Computed values

Formula & Case & Method & Remark & Energy of the highest occupied state referenced to the atom-side vacuum level [eV] & E_LUMO − E_vac (atom side) [eV] \\
\hline
single Sc atom on free-standing monolayer 1H-MoTe2 with one Te of the top layer substituted by O & adatom arriving from the upper side, at its relaxed position, 63-atom periodic layer & HSE06+rVV10 on r²SCAN+rVV10 geometries & - & -4.45 & -3.49 \\
one Zr atom on free-standing monolayer h-BN with a 21.8° tilt boundary of pentagons and heptagons, with N-N bonds & where it lands from above, in a periodic sheet of 96 atoms & r²SCAN+rVV10 & the cell has a second, opposite boundary & -3.14 & -2.36 \\
1T-PtS2 monolayer, free-standing, with one top-side S point vacancy and one Sc atom & adatom arriving from the upper side, at its relaxed position, 47-atom periodic layer & HSE06+rVV10 on r²SCAN+rVV10 geometries & - & -5.89 & -5.49 \\
one Re atom on free-standing monolayer 1H-WS2 with a vacancy of one W and all its six S neighbours & where it lands, in a periodic sheet of 74 atoms & r²SCAN+rVV10 & - & -5.76 & -5.26 \\
one Ga atom on free-standing monolayer 1T-PtSe2 with one Pt vacancy & where it lands from above, in a periodic sheet of 47 atoms & HSE06+rVV10 on r²SCAN+rVV10 geometries & - & -5.32 & -4.43 \\
one zirconium atom on an unsupported 1H-WS2 monolayer with two neighbouring sulfur vacancies on the upper side & adatom arriving from the upper side, at its relaxed position, 79-atom periodic layer & r²SCAN+rVV10 & - & -5.32 & -4.22 \\
1T-HfSe2 monolayer, free-standing, with one top-side Se point vacancy and one Cd atom & adatom arriving from the upper side, at its relaxed position, 47-atom periodic layer & r²SCAN+rVV10 & - & -4.78 & -4.67 \\
single Sc atom on free-standing monolayer 1H-WSe2 with a V_WSe6 vacancy complex (one W and its six Se neighbours missing) & adsorption geometry, 74-atom sheet under periodic boundary conditions & HSE06+rVV10 on r²SCAN+rVV10 geometries & - & -5.27 & -4.60 \\
1T-HfSe2 monolayer, free-standing, with one top-side Se point vacancy and one Hf atom & adatom arriving from the upper side, at its relaxed position, 47-atom periodic layer & r²SCAN+rVV10 & - & -4.90 & -4.53 \\
one Sr atom on free-standing monolayer h-BN with a 21.8° tilt boundary of pentagons and heptagons, with N-N bonds & where it lands from above, in a periodic sheet of 96 atoms & r²SCAN+rVV10 & the cell has a second, opposite boundary & -4.02 & -1.69 \\